Computed values

1. rhombohedral lanthanum aluminate, complex of a strontium dopant on a lanthanum site and a strontium dopant on a lanthanum site (Sr(La)–Sr(La)): HSE (0/-2) charge transition level above the VBM 0.43 eV, (0/-2) charge transition level below the CBM 5.04 eV
2. La3Au3Bi4 in I-43d, interstitial H: HSE (remark: further charges may be stable) (+1/-1) charge transition level above the VBM 0.69 eV, (+1/-1) charge transition level below the CBM 0.09 eV
3. La₂WO₆ in Pmn2₁, tungsten-on-lanthanum antisite defect (W(La)), site 4b at 0.16 0.01 0.51: HSE (remark: further charges may be stable) (+2/+1) charge transition level above the VBM 3.41 eV, (+2/+1) charge transition level below the CBM 0.93 eV
4. CaGeO3 in I41/a, Ca on Ge's site, site 4b at 0 0.25 0.62: DD-RSH-CAM (remark: further charges may be stable) (0/-1) charge transition level above the VBM 2.34 eV, (0/-1) charge transition level below the CBM 4.06 eV
5. KBi₂CuS₄ in Cmc2₁, sulfur vacancy (V(S)), site 4a at 0 0.43 0.01: DD-RSH-CAM (remark: further charges may be stable) (+2/0) charge transition level above the VBM 1.20 eV, (+2/0) charge transition level below the CBM 0.44 eV
6. CuGa₂AsS₂ in I4̄m2, arsenic-on-sulfur antisite defect (As(S)): HSE (0/-1) charge transition level above the VBM 0.83 eV, (0/-1) charge transition level below the CBM 0.33 eV
7. MgZn₃O₄ in Pmn2₁, chromium dopant on a magnesium site (Cr(Mg)): r2SCAN with HSE06 band edges (remark: further charges may be stable) (+3/+2) charge transition level above the VBM 0.03 eV, (+3/+2) charge transition level below the CBM 3.17 eV
8. Bi2Ge2Se5 in P-3m1, Se vacancy, site 2d at 1/3 2/3 0.41: HSE (remark: further charges may be stable; By its imaginary polar vibration the perfect crystal would distort at 0 K, and these numbers are for the undistorted form) (+2/0) charge transition level above the VBM 0.65 eV, (+2/0) charge transition level below the CBM 0.14 eV